DFT results

Formula & System & Theory & Integrated spin density summed over all N sites [electrons] & Integrated spin density summed over all O sites [electrons] & Integrated spin density summed over all Y sites [electrons] \\
\hline
cubic yttrium(III) oxide & N$_\text{O}$ center, charge 0, spin 1/2, about C1 symmetry & DD-PBE0 on HSE06 geometries & 0.87 & 0.10 & 0.03 \\